Computed values

formula & symmetry & system & theory & remark & mean Fermi velocity [10⁵ m/s] \\
\hline
rhombohedral GaCoBa$_{2}$ & R3m, No. 160 & +1% strain along the [11$\bar{2}$0] axis, no transverse cell relaxation & DFT (r2SCAN) & doubtful & 1.924 \\